First-principles data

With optPBE-vdW, we obtain for a (112̄0) slab of MgSc₂Au₄In (thickness ≈ 12 Å, indexed as {110} in the underlying cubic cell) a WF of 4.16 eV. With HSE, we obtain for the (11-20) surface of ScAuIn (P-6m2) (11.6 Å film) a WF of 4.20 eV. With DFT-LDA, we obtain for the (110) facet of IrCoGe₂ (Fm3̄m, no. 225) (thickness t = 6.3 Å) a WF of 4.88 eV. Calculations on the (111) facet of MnIr₃ (Pm3̄m, no. 221) (thickness t = 6.5 Å) with GGA-PBEsol yield a WF of 5.40 eV.